Computed values

* reaction Sc(Me-amd)Cp2* → Sc(cyclo[CCHCHCHCH])(Me-amd)(Cp)* + H* on Al/Sc-terminated Al3Sc(111) precovered with 10.3 Sc per nm², 2.03 nm² cell, Me-amd: N,N'-dimethylacetamidinate: harmonic transition-state theory on rev-vdW-DF2 (remark: this method missed its lab check on clean surfaces' barriers; the barrier may be far too high, as the path may not begin at the reactant's lowest pose; the surface itself rearranges; the program warned about an electronic state; the barrier may be far too high, as the top wasn't joined to the reactant; no saddle, as the path falls straight to the products; may be too fast, as any rise to the separated fragments isn't counted) log10 of the reaction probability per incident gas molecule at 300 °C 0.0